First-principles data

Crystal	Symmetry	Theory	Result
monoclinic intermetallic SrAu4Sn	C2/m	r2SCAN meta-GGA	worst-axis resistivity scaling figure of merit ρ_0 × λ 22.2 ×10⁻¹⁶ Ω m²
Ba3Ga2NbO9	P-3m1	r2SCAN meta-GGA	worst-axis resistivity scaling figure of merit ρ_0 × λ 544 ×10⁻¹⁶ Ω m²; spin polarization P of the electric current -100 %